Calculations on triclinic Mn₁₅Si₁₇O₄₈ in P1, triclinic with r2SCAN+U yield a ΔH_f of -2.68 eV per atom.
With HSE06, we obtain for ζ-Nb₂O₅ a ΔH_f of -2.73 eV per atom. When Nb2O5 (phase not stated) is measured, the formation enthalpy is -455.2 kcal/mol (298 K, combustion calorimetry).